Calculations on an Ag interstitial defect (Ag_i) in Hg2GeTe2Se2 (C2) with r2SCAN+rVV10 yield an effective volume of one added silver atom of 34.1 Å³ and a net spin moment change of the simulation cell after inserting one silver atom of 0.00 μB. Calculations on an Ag interstitial defect (Ag_i) in Mg4HfTe6 (P-31m) with r2SCAN+rVV10 (remark: in a cell of 22 atoms) yield an effective volume of one added silver atom of 10.0 Å³. With r2SCAN+rVV10, we obtain for an Ag interstitial defect (Ag_i) in MgHfTe3 (R-3) an effective volume of one added silver atom of 4.2 Å³ and a net spin moment change of the simulation cell after inserting one silver atom of 0.00 μB. Calculations on an Ag interstitial defect (Ag_i) in Sc2TeSe2 (Fddd) with r2SCAN+rVV10 yield an effective volume of one added silver atom of 5.9 Å³ and a net spin moment change of the simulation cell after inserting one silver atom of 0.00 μB.